{"formula": "TiW2", "sg": "I4/mmm", "xc": "GGA-PBEsol", "calculated band gap [eV]": 0.00}
{"formula": "LuLaO2", "sg": "R-3m", "xc": "r2SCAN meta-GGA", "calculated band gap [eV]": 0.00}
{"formula": "Mg2NiO3", "sg": "P-3m1", "xc": "PBEsol+SOC", "calculated band gap [eV]": 1.16}
{"formula": "Pd6Cu2Ge", "sg": "C2/m", "xc": "HSE06 hybrid DFT", "calculated band gap [eV]": 0.00}
{"formula": "In2Si2TeS5", "case": "sheet", "xc": "HSE06 hybrid DFT", "calculated band gap [eV]": 2.51}
{"formula": "Mg2Ge2PAs3", "sg": "P1", "xc": "HSE06 hybrid DFT", "calculated band gap [eV]": 1.81}
{"formula": "K2PtAs2", "sg": "Cmcm", "xc": "HISS", "calculated band gap [eV]": 1.34}
{"formula": "Ti3In2", "sg": "R-3m", "case": "(10-11) surface, 7.8 Å film", "xc": "HISS", "calculated band gap [eV]": 0.00}
{"formula": "Tl2LiAgIBrCl2", "sg": "Pmm2", "xc": "GGA-PBEsol", "calculated band gap [eV]": 1.72}
{"formula": "WRu2Zn", "sg": "P4/mmm", "case": "(110) surface, 6.5 Å film", "xc": "HSE06 hybrid DFT", "calculated band gap [eV]": 0.00}
{"formula": "BaO", "sg": "P63/mmc", "experimental value": "BaO (Fm-3m): band gap 4.2 eV (single crystal)", "xc": "HSE06 hybrid DFT", "calculated band gap [eV]": 3.48}
{"formula": "ordered Cd0.5Hg0.5S", "sg": "P3m1", "case": "(11-20) slab, 8.3 Å film", "xc": "HSE06 hybrid DFT", "calculated band gap [eV]": 2.25}
{"formula": "YHfN2", "sg": "R-3m", "case": "(11-20) slab, 9.8 Å film", "xc": "MVS", "calculated band gap [eV]": 0.00}
{"formula": "CaGa4", "sg": "I4/mmm", "case": "(100) surface, 10.8 Å film", "xc": "HSE06 hybrid DFT", "calculated band gap [eV]": 0.00}
{"formula": "NbTi2C3", "sg": "P-3m1", "case": "(10-10) slab, 8.0 Å film", "xc": "HSE06 hybrid DFT", "calculated band gap [eV]": 0.00}
{"formula": "In4AlP2As3", "sg": "Cm", "case": "(010) slab, 6.3 Å film", "xc": "HSE06 hybrid DFT", "calculated band gap [eV]": 1.16}
{"formula": "W2S2SeTe", "sg": "Cm", "xc": "HSE06+D3", "calculated band gap [eV]": 1.36}
{"formula": "TaWGe", "sg": "P-62m", "case": "(10-10) slab, 6.1 Å film", "xc": "HSE06 hybrid DFT", "calculated band gap [eV]": 0.00}
{"formula": "CoPt", "sg": "P-1", "experimental value": "CoPt (phase not stated): band gap 0 eV (metallic, no gap)", "xc": "WC", "calculated band gap [eV]": 0.00}
{"formula": "Au5Ag4Zn", "sg": "P4/mmm", "case": "(110) surface, 8.1 Å film", "xc": "GGA-PBEsol", "calculated band gap [eV]": 0.00}
{"formula": "LaPdAuAg", "sg": "R3m", "case": "(11-20) slab, 4.6 Å film", "xc": "GGA-PBEsol", "calculated band gap [eV]": 0.00}
{"formula": "HfPtS3Se", "sg": "Pm", "case": "sheet, 2 layers", "xc": "DFT-LDA", "calculated band gap [eV]": 0.60}
{"formula": "Pt9Ag5Au", "sg": "Cm", "xc": "r2SCAN meta-GGA", "calculated band gap [eV]": 0.00}
{"formula": "WIrRhAl", "sg": "I4/mmm", "xc": "HSE06 hybrid DFT", "calculated band gap [eV]": 0.00}